MS2 predicts that ordered Ga0.6Al0.4P0.6As0.4 (#44) (remark: doubtful: it includes the strain energy of another functional's geometry) has an E_form of -0.52 eV per atom.

HLE17 predicts that rubidium iodate (#31) (on the lattice of CsIO3) has a strong-absorption edge at α = 10 × 10⁴ cm⁻¹ of 3.794 eV, a reflectivity R(λ = 589 nm) of 10.18 %, a refractive index at a wavelength of 589 nm of 1.937, a k at 589 nm of 0.000, a refractive index at a wavelength of 193 nm of 1.504 and a k at 193 nm of 0.636.

DFT (PBEsol) gives KNaTl2I4 (P2/m) an atomic volume of 39.6 Å³ per atom.

PET-OMat-S (machine-learned potential) predicts that Be2Hg2Zn3Te7 (#160) has an atomic volume of 29.5 Å³ per atom.

optB86b-vdW gives NbRh2 (Fd-3m) an E_form of -0.18 eV per atom.

HSE06+D3 gives YHBr2 (#194) (-1.2% biaxial strain in the (0001) plane) a lowest zone-center optical phonon frequency (negative if imaginary) of 12.62 cm⁻¹.

PET-OMAD-S+D3(BJ) (machine-learned potential) gives LiICl2 (#194) an atomic volume of 24.0 Å³ per atom.

r2SCAN meta-GGA predicts that TlIn2H3F6 (#12) has an average high-frequency dielectric constant of 2.657 and a directionally averaged long-wavelength refractive index of 1.630.

DSH gives SrCu2SiSe2Te2 (C2) a calculated energy band gap of 2.11 eV.

r2SCAN meta-GGA gives Nb6SnBi (#200) an E_form of -0.14 eV per atom.

r2SCAN meta-GGA gives LaCuP (I41md) a phonon-limited in-plane resistivity ρab at 300 K of 79.59 μΩ cm, a phonon-induced electrical resistivity in the c direction at 300 K of 98.24 μΩ cm, a λep of 0.626 and an electron mean free path (EMFP) at 300 K of 2.763 nm.

HSE06 hybrid DFT predicts that Ba2AlTaO6 (Fm-3m) has an elastic Debye temperature θD of 524.9 K.